Simulation summary

| Crystal | Method | Shortest distance between two oxygen atoms [Å] | O-Sn distance of closest approach [Å] | Shortest distance between two tin atoms [Å] |
|---|---|---|---|---|
| (111) symmetric tilt boundary about the [1-10] axis in rutile-phase SnO2 | DFT-r2SCAN | 2.60 | 2.01 | 3.08 |